Simulation summary

We ran PET-OMat-S+D3(BJ) (machine-learned potential) on KHIBr in P6_3mc and found that its formation energy is -1.07 eV per atom.
When TaRu2 in P6_3/mmc is calculated with PET-OMat-S (machine-learned potential), the volume is 15.3 Å³ per atom.
When Sr4GeTe5 in I4/mmm is calculated with PET-OMat-S (machine-learned potential), the bulk modulus is 33 GPa.
When Ta3Mo5 in Cmmm is calculated with HSE06 hybrid DFT, the density of states within about 0.2 eV of the Fermi level is 0.391 states/eV per atom.